DFT results

At the transition-state theory on rev-vdW-DF2//r2SCAN+rVV10 level, Si3H8 adsorbed on methylated amorphous SiO2 (a model of SiOCH), with 2.8 Si-CH3 and 1.4 OH per nm² (1.45 nm² cell, gas at 10 Pa) (remark: not checked against measurements; one patch of a glass that a learned potential made; the slab may have a lower form) shows a log10(θ) at adsorption-desorption equilibrium for the intact molecule, 250 °C, reactions ignored of -8.7.